Calculated properties

According to r2SCAN+rVV10, WRh3As5 (space group #11) has a ΔHf of -0.41 eV per atom.

According to r2SCAN, PbSi6 (space group #166) has a cell volume per atom of 22.1 A^3/atom.

According to r2SCAN+rVV10, CuMg2AlTe4 (space group #121) has a bulk modulus B of 47 GPa.

At the r2SCAN level, MgSi3 (space group P21/m) shows a theoretical density of 2.28 g/cc, an energy above the convex hull of competing phases of 83 meV atom⁻¹, an atomization energy per atom of 3.92 eV per atom and a total DOS at the Fermi energy of 0.12 per eV per atom.

At the r2SCAN level, SrZnSb3 (space group #11) shows a cell volume per atom of 31.1 A^3/atom.

At the r2SCAN level, Pt4Ge (space group #115) shows a theoretical density of 17.82 g/cc, an energy above the convex hull of competing phases of 144 meV atom⁻¹, an atomization energy per atom of 5.43 eV per atom and a total DOS at the Fermi energy of 1.10 per eV per atom.

At the r2SCAN level, SrCaSc2O5 (space group #63) shows a theoretical density of 4.24 g/cc, an energy above the convex hull of competing phases of 35 meV atom⁻¹ and an atomization energy per atom of 6.42 eV per atom.

According to r2SCAN, LaMn3Cr4O12 (space group Im-3) has a maximum local magnetic moment of 3.29 μB, a μ_0M_s of 0.00 T and an energy by which FM order is favored over the best competing order of -18 meV per magnetic atom.